Calculated properties

With GGA-PBEsol, we obtain for Ga2AlP3 (space group Cmc21) a hole effective mass mh* harmonically averaged over directions of 0.310 m_0.